When a Lu2Ru6Sn3W(132) slab (space group Immm) is calculated with DFT-r2SCAN, the work function φ is 4.20 eV.